At the r²SCAN level, Fe1 Ge1 Tb1 (No. 129) shows a B_0 of 95 GPa. At the r²SCAN level, Co9 Th1 Zr2 (No. 166) shows an atomic volume of 14 Å³/atom. According to r2SCAN+rVV10, a N3 Y4(01-15) slab (No. 166) has a work function φ of 2.8 eV. According to r²SCAN, a Cu2 Hg1 Se1 Si1 Te3(11-1) slab (No. 8) has an E_surf of 0.3 J m⁻².